Simulation summary

With PET-MAD-S 1.6 (machine-learned potential), we obtain for YGaF6 (space group Fm-3m) (remark: without LO-TO splitting) a highest zone-center phonon frequency of 642 cm-1.
Calculations on Ge2S3Se (space group Pm) (+2% (100) biaxial strain, out-of-plane dimension fixed) with r2SCAN+rVV10 (remark: without LO-TO splitting) yield a highest zone-center phonon frequency of 366 cm-1.
With r2SCAN, we obtain for AlHI (space group Immm) (remark: doubtful: it relaxed to a cell whose proportions differ from the given one's by over 8%; without LO-TO splitting) a highest zone-center phonon frequency of 4395 cm-1.
With LDA, we obtain for TiTaNbAl (space group F-43m) (lattice parameters set to TiTaMoAl values) (remark: without LO-TO splitting) a highest zone-center phonon frequency of 335 cm-1.
With SevenNet-0 (machine-learned potential), we obtain for Sc2TiGaO (space group P4/mmm) (remark: doubtful: it relaxed to a cell whose proportions differ from the given one's by over 8%; without LO-TO splitting) a highest zone-center phonon frequency of 432 cm-1.
Calculations on SrBa3S4 (space group P4/mmm) with PBEsol (remark: without LO-TO splitting) yield a highest zone-center phonon frequency of 246 cm-1.
Calculations on scandium sesquisulfide (space group Immm) with LDA (remark: without LO-TO splitting) yield a highest zone-center phonon frequency of 337 cm-1.
With PBEsol, we obtain for LuMgNO (space group P4/mmm) (remark: without LO-TO splitting) a highest zone-center phonon frequency of 519 cm-1.